crystal	case	functional	remark	result
the reaction Ni(iPr-amd)2* → Ni(CH3CH(CH2)NC(CH3)NCH(CH3)CH3)(iPr-amd)* + H* on Al/Ni-terminated NiAl(110)	iPr-amd: N,N'-diisopropylacetamidinate	r2SCAN+rVV10//rev-vdW-DF2	the same calculation in rev-vdW-DF2 missed its lab check	barrier height from the adsorbed reactant to the transition state 0.77 eV; transition-state energy relative to the gas-phase reactant -1.46 eV
F-transfer step from adsorbed CF3CO to the Rh(211) surface, CF3CO* → CF2CO* + F*	-	rev-vdW-DF2	this method missed its lab check	barrier height from the adsorbed reactant to the transition state 0.90 eV
elementary step CH2OH* + * → CHOH* + H* on CoSi2(111) with Si termination	-	optB88-vdW//rev-vdW-DF2	the same calculation in rev-vdW-DF2 missed its lab check	barrier height from the adsorbed reactant to the transition state 0.55 eV
the reaction Al(CH3)2Br* → Al(CH3)2* + Br* on Mo(321)	-	RPBE//rev-vdW-DF2	the barrier may be too low, as DFT didn't follow the whole path	barrier height from the adsorbed reactant to the transition state 0.14 eV; transition-state energy relative to the gas-phase reactant -1.40 eV
TaNBr* dissociation into TaBr* and N* on the N-terminated ε-TaN(10-11) surface	-	r2SCAN+rVV10//rev-vdW-DF2	the same calculation in rev-vdW-DF2 missed its lab check; the saddle has no imaginary mode on a rigid slab	barrier height from the adsorbed reactant to the transition state 1.51 eV
splitting of surface-bound MoO(NH2)Cl into surface-bound MoO(NH2) and one chlorine adatom on the (001) face of beta-Mo2N terminated by molybdenum and nitrogen	-	optB88-vdW//rev-vdW-DF2	the same calculation in rev-vdW-DF2 missed its lab check	barrier height from the adsorbed reactant to the transition state 0.03 eV
reaction Zr(N(CH3)2)* → Zr(CH3NCH2)* + H* on Si-terminated ZrSi2(021) (axes c < a < b)	-	optB88-vdW//rev-vdW-DF2	the same calculation in rev-vdW-DF2 missed its lab check; the barrier may be too low, as DFT didn't follow the whole path	barrier height from the adsorbed reactant to the transition state 0.98 eV
*SiH3CH3 → *SiH2CH3 + *H on C54-TiSi2(111) (Si-terminated)	-	RPBE//rev-vdW-DF2	only an estimate, as no saddle converged; the reactant is unbound in this method, so this means little	barrier height from the adsorbed reactant to the transition state 0.10 eV
formation of SiH* and Me-amd* from SiHN(C(CH3)(NCH3))(CH3)* on the Si-terminated (011) facet of IrSi (indexed with b < a < c)	Me-amd: N,N'-dimethylacetamidinate	r2SCAN+rVV10//rev-vdW-DF2	the same calculation in rev-vdW-DF2 missed its lab check; the saddle has no imaginary mode on a rigid slab	barrier height from the adsorbed reactant to the transition state 0.90 eV
WO2I_ads → WO2_ads + I_ads on silicon-terminated tetragonal WSi2(112)	-	rev-vdW-DF2	this method missed its lab check	barrier height from the adsorbed reactant to the transition state 0.16 eV
dissociation of adsorbed Ru(CH3C(CH2)CC(CH2)CH3) into Ru* and CH3C(CH2)CC(CH2)CH3* on Ru(10-11)	-	RPBE//rev-vdW-DF2	only an estimate, as no saddle converged	barrier height from the adsorbed reactant to the transition state 0.51 eV
AlCl2I(a) → AlCl2(a) + I(a) on IrAl(110)-Al/Ir	-	optB88-vdW//rev-vdW-DF2	the same calculation in rev-vdW-DF2 missed its lab check	barrier height from the adsorbed reactant to the transition state 0.01 eV; transition-state energy relative to the gas-phase reactant -2.63 eV
the reaction HCN* → CH* + N* on Si-terminated Mo3Si(110)	-	rev-vdW-DF2	this method missed its lab check	barrier height from the adsorbed reactant to the transition state 0.89 eV; transition-state energy relative to the gas-phase reactant -0.66 eV
SiH3SiH2SiH2* → SiH3SiH2* + SiH2* on Si-terminated Mo5Si3(110)	-	optB88-vdW//rev-vdW-DF2	the same calculation in rev-vdW-DF2 missed its lab check; a bond is so stretched that an adsorbate may be little more than its pieces	barrier height from the adsorbed reactant to the transition state 0.42 eV
the reaction cyclo[CH2CH2CH2CH2CH]* → cyclo[CH2CH2CH2CHCH]* + H* on Al-terminated Al3Ta(110)	-	r2SCAN+rVV10//rev-vdW-DF2	the same calculation in rev-vdW-DF2 missed its lab check	barrier height from the adsorbed reactant to the transition state 1.10 eV
elementary step CH3NH2* → CH2NH2* + H* on Si-terminated MoSi2(10-11) (hexagonal phase)	-	optB88-vdW//rev-vdW-DF2	the same calculation in rev-vdW-DF2 missed its lab check	barrier height from the adsorbed reactant to the transition state 1.58 eV; transition-state energy relative to the gas-phase reactant 0.31 eV